Relaxed structures from a DFT study of rock-salt MgO with 4 Be for Mg in 16 formula units; one quasi-random cell, (001) film clamped to the lattice of TiN

They can include metastable forms, forms that only their symmetry keeps from distorting, and reference structures, such as a clean host or a free molecule. Many lattices were held, and may come from another functional. Learned potentials proposed many of the starting structures, and made any amorphous part.

A crystal, started in the rock salt structure (4 Be, 12 Mg and 16 O atoms), loosely relaxed in PBEsol while clamped as a (001) film:
32
Lattice="4.1826 4.1871 4.0723 4.3154 4.2997 -4.2716 -4.0779 4.1949 -4.1779" pbc="T T T"
Be 0.683 6.956 -6.824
O 2.264 10.451 -6.391
O 0.245 8.342 -6.276
Mg -1.894 6.36 -4.276
Mg 4.32 8.451 -4.331
Mg 2.13 6.313 -4.219
Mg 0.22 8.366 -4.204
O 4.401 10.57 -4.207
O 0.086 6.332 -4.074
O -2.15 4.264 -4.039
O 2.276 8.472 -4.022
Be 2.716 8.929 -2.566
Be -1.812 4.573 -2.444
O 6.286 10.552 -2.309
Mg 2.28 4.122 -2.218
O 2.166 6.12 -2.151
Mg 4.213 6.231 -2.216
O 4.153 8.333 -2.23
Mg 6.298 8.487 -2.196
O 2.157 10.406 -2.231
O -0.249 4.196 -2.113
Mg 0.147 6.368 -2.062
Be 0.517 8.777 -0.542
Mg 2.169 6.254 -0.169
Mg 6.334 6.378 -0.156
O 6.2 8.387 -0.162
Mg 4.208 8.455 -0.193
O 0.006 1.942 -0.064
O 2.073 4.149 -0.055
O 4.196 6.284 -0.105
Mg 4.085 6.316 1.923
O 4.081 4.224 2.18

A crystal, started in the rock salt structure (4 Be, 12 Mg and 16 O atoms), loosely relaxed in PBEsol while clamped as a (001) film:
32
Lattice="4.2802 4.2652 4.0778 4.2179 4.2216 -4.2771 -4.1754 4.1169 -4.1834" pbc="T T T"
Be 0.535 6.841 -6.839
O 0.086 8.214 -6.302
O 2.152 10.269 -6.345
Be 2.441 8.69 -5.967
O 2.204 8.378 -4.41
Mg -0.051 4.166 -4.177
Mg -1.999 6.238 -4.175
Mg 2.061 6.208 -4.238
Mg 0.11 8.273 -4.226
Mg 4.259 8.392 -4.236
O 4.349 10.535 -4.222
O 0.008 6.238 -4.08
O 6.256 10.542 -2.347
Mg 2.222 4.071 -2.195
O 2.141 6.073 -2.187
Mg 4.199 6.152 -2.217
O 4.129 8.279 -2.229
Mg 6.257 8.456 -2.186
O 2.13 10.368 -2.234
O -0.213 4.14 -2.061
Mg 0.119 6.32 -2.076
Be 2.676 8.879 -1.996
Be 0.53 8.725 -0.645
O 2.127 8.444 -0.493
Mg 2.194 6.272 -0.203
O 6.21 8.382 -0.157
O 0.034 1.876 -0.062
O 4.214 6.276 -0.095
Mg 6.37 6.383 -0.068
O 2.086 4.129 -0.027
Mg 4.15 6.35 1.93
O 4.107 4.261 2.111

A crystal, started in the rock salt structure (4 Be, 12 Mg and 16 O atoms), loosely relaxed in PBEsol while clamped as a (001) film:
32
Lattice="4.2996 4.1927 4.069 4.1984 4.2941 -4.2683 -4.1949 4.1893 -4.1745" pbc="T T T"
Be 0.386 8.013 -7.872
O -2.011 6.38 -6.325
O 2.192 8.505 -4.604
Mg 0.136 8.43 -4.476
O -0.097 6.309 -4.439
Mg 2.202 6.374 -4.285
O 1.993 4.346 -4.241
Mg 4.257 8.619 -4.249
O 0.217 8.391 -2.389
O 4.174 4.382 -2.329
Mg 4.302 6.422 -2.292
O -0.091 4.26 -2.185
Mg 2.164 4.271 -2.228
Mg -0.065 6.33 -2.233
O 2.075 6.51 -2.207
O 4.279 8.65 -2.23
O -1.884 2.24 -2.106
Be 3.768 10.104 -1.913
Be -1.612 3.794 -1.789
Be 1.627 8.018 -1.804
O 1.954 8.353 -0.264
O 4.299 6.372 -0.193
Mg 6.406 6.427 -0.225
Mg 4.273 8.41 -0.175
O 0.039 2.297 -0.053
O 2.16 4.305 -0.133
Mg 2.246 6.286 -0.067
O 0.116 6.442 -0.097
Mg 2.015 2.159 -0.011
O 2.155 2.299 1.985
Mg 2.23 4.315 2.039
Mg 4.454 6.221 1.961

A crystal, started in the rock salt structure (4 Be, 12 Mg and 16 O atoms), relaxed in PBEsol while clamped as a (001) film:
32
Lattice="4.2017 4.1903 4.0759 4.2963 4.2965 -4.2752 -4.097 4.1918 -4.1815" pbc="T T T"
O 0.333 8.489 -6.576
Be 1.86 8.019 -6.19
O 2.227 8.469 -4.707
O 0.116 6.302 -4.464
Mg 2.302 10.498 -4.46
Mg 0.2 8.46 -4.366
Mg 2.352 6.414 -4.332
O 2.486 4.307 -4.247
Be 4.125 12.208 -3.994
O 0.305 8.437 -2.353
O 0.273 4.287 -2.251
Mg 0.042 6.294 -2.276
O 2.205 6.539 -2.261
Mg 4.387 6.493 -2.333
O 4.45 8.648 -2.283
O 2.422 10.574 -2.308
O -1.91 2.233 -2.16
Mg 2.253 4.281 -2.178
Mg 0.173 2.184 -2.141
Be 3.867 10.058 -1.925
Be 1.744 8.069 -1.82
O 2.234 8.409 -0.377
O 2.25 4.332 -0.15
O 0.096 6.414 -0.198
O 4.348 6.377 -0.225
Mg 4.289 8.4 -0.166
O 0.075 2.297 -0.088
Mg 0.07 4.304 -0.144
Mg 2.201 6.377 -0.094
Mg 2.048 2.069 -0.045
O 2.143 2.292 1.947
Mg 2.237 4.311 1.964
